## Al3Hf [I4/mmm], isolated 0.23 nm thick (112) slab, D0₂₂ structure, 1 atomic layer
r²SCAN results
remark: the relaxation wasn't fully converged; magnetic here, unlike the bulk, perhaps spuriously; functionals differ widely on its moments
largest local magnetic moment on any atom: 0.22 μ_B
algebraically smallest magnetic moment on any atom (largest moment defined as positive): 0.02 μ_B
sum of local magnetic moments per 4-atom cell: 0.28 μ_B

## CoSi [P213], free-standing 0.66 nm thick (100) film, 12 atomic layers, both faces Co/Si-terminated and cut 0.87 Å above the next Co/Si layer, with 5.2 Cl atoms/nm² adsorbed in an ordered layer on the top face
RPBE on rescaled r2SCAN geometries results
remark: a lower magnetic state may have been missed; functionals differ widely on its moments
largest local magnetic moment on any atom: 0.66 μ_B
algebraically smallest magnetic moment on any atom (largest moment defined as positive): -0.37 μ_B
sum of local magnetic moments per 13-atom cell: 0.90 μ_B

## Ag [Fm-3m], isolated 0.71 nm thick (111) slab, 3 layers of atoms, upper face decorated with ordered oxygen adatoms at an areal density of 6.9 nm⁻²
RPBE on rescaled r2SCAN geometries results
largest local magnetic moment on any atom: 0.42 μ_B
algebraically smallest magnetic moment on any atom (largest moment defined as positive): 0.00 μ_B
sum of local magnetic moments per 7-atom cell: 0.58 μ_B

## ZrN [Fm-3m], isolated 1.78 nm thick (110) slab, 11-layer slab
RPBE on rescaled r2SCAN geometries results
largest local magnetic moment on any atom: 0.22 μ_B
algebraically smallest magnetic moment on any atom (largest moment defined as positive): -0.01 μ_B
sum of local magnetic moments per 22-atom cell: 0.43 μ_B